{"formula": "SrBiO3", "sg": "R3", "xc": "DFT-r2SCAN", "density ρ [g/cm³]": 6.97, "E_compound − E_competing phases [meV atom⁻¹]": 39, "cohesive energy [eV/atom]": 4.48}
{"formula": "Zn3BeSe4", "sg": "I-42m", "xc": "r2SCAN+rVV10", "density ρ [g/cm³]": 5.16, "E_compound − E_competing phases [meV atom⁻¹]": 9, "cohesive energy [eV/atom]": 3.32}